DFT results

ordered Ta0.5Nb0.5MnNi2 [No. 123], +1% axial strain in the [001] direction; TM; magnetization M 0.64 μB per atom
Co3 Cu1 Ni2 [No. 99]; DFT (r2SCAN); magnetization M 1.14 μB per atom
F4 Tl2 V1 [No. 139], -3% biaxial strain parallel to (110), zero out-of-plane strain; DFT-PBEsol; magnetization M 0.40 μB per atom
spinel magnesium chromite; DFT-PBEsol (remark: not the ground state); magnetization M 0.86 μB per atom
Cu2 Ga1 Mn1 Se4 [No. 121]; DFT (r2SCAN); magnetization M 0.50 μB per atom
Co3 Ni2 Pt2 Ru1 [No. 115], at a pressure of 4 GPa; DFT (LDA); magnetization M 0.64 μB per atom
CrGa [Fd-3m], on the lattice of CrAl; DFT (r2SCAN); magnetization M 0.00 μB per atom
Bi1 Ga1 Ni2 O6 [No. 146], -3.6% (11-20) biaxial strain; DFT (LDA); magnetization M 0.20 μB per atom